crystal, system, theory, remark, ¹¹⁵In NMR quadrupolar coupling parameter C_Q [MHz], η_Q
amorphous-phase InGaZnO4, "In atom (neighbours O at 2.09, 2.12, 2.20 and 2.27 Å; H at 1.82 Å; nearest metal Zn at 3.02 Å; 1.82 Å from the defect) at interstitial H (charge -1; as H on metal; nearest metals In at 1.8 Å, In at 2.0 Å, Ga at 2.7 Å, Zn at 2.7 Å and Zn at 3.0 Å)", LAK on r2SCAN geometries, "such values missed their lab check, which had only other elements; a learned potential made the glass; usually not the lowest form at this charge; includes a lasting rearrangement of the glass", 242, 0.41